Computed values

[DFT (r2SCAN)] SeTe7V3W (Pm, No. 6): density of states N(E) averaged over approximately EF ± 0.4 eV = 0.618 states/eV per atom
[DFT (LDA)] Nb2Se5 (Pbam, No. 55), 2 GPa: density of states N(E) averaged over approximately EF ± 0.4 eV = 0.285 states/eV per atom
[DFT (PBE)] C2N4Nb3Zr3 (P4mm, No. 99), +3% biaxial strain in (001), no Poisson relaxation: density of states N(E) averaged over approximately EF ± 0.4 eV = 0.393 states/eV per atom, mean in-plane normal stress in the tension-positive convention = 17.37 GPa
[DFT (PBE)] AlGa2N2P (P3m1, No. 156): density of states N(E) averaged over approximately EF ± 0.4 eV = 0.066 states/eV per atom
[LAK] MoCoCdAl9 (P-6m2) (remark: doubtful: the average over energy may be far from the value at the Fermi level itself, and can even change the other way): density of states N(E) averaged over approximately EF ± 0.4 eV = 0.416 states/eV per atom
[DFT (r2SCAN)] MoReS4 (P-3m1, No. 164), 4 GPa (remark: doubtful): density of states N(E) averaged over approximately EF ± 0.4 eV = 0.406 states/eV per atom
[GFN1-xTB (tight binding)] As2B3InN6 (P3m1, No. 156), 8 GPa: density of states N(E) averaged over approximately EF ± 0.4 eV = 0.368 states/eV per atom
[SCAN] LaRh3 (R-3m), at 12 GPa: density of states N(E) averaged over approximately EF ± 0.4 eV = 0.835 states/eV per atom
[DFT (PBE)] HfSi8Ti2Zr (Cm, No. 8), biaxially strained by +1.6% in the (001) plane: density of states N(E) averaged over approximately EF ± 0.4 eV = 0.298 states/eV per atom, strain energy = 7.416 meV per atom, mean in-plane normal stress in the tension-positive convention = 4.691 GPa
[DFT (PBE)] Nb4Ru7Ta3 (P4mm, No. 99), biaxially strained by +2.25% in the (001) plane: density of states N(E) averaged over approximately EF ± 0.4 eV = 1.030 states/eV per atom, mean in-plane normal stress in the tension-positive convention = 5.644 GPa
[WC] WMo3N4 (P63mc): density of states N(E) averaged over approximately EF ± 0.4 eV = 0.394 states/eV per atom
[DFT (LDA)] CaPb (I4/mmm), on the lattice of CaIn: density of states N(E) averaged over approximately EF ± 0.4 eV = 0.475 states/eV per atom